DFT results

Q: What does r²SCAN+U give for Li5Fe2AlO8 (C2)?
A: The ρ_calc is 3.80 g/cc and the energy relative to competing phases is 20 meV per atom.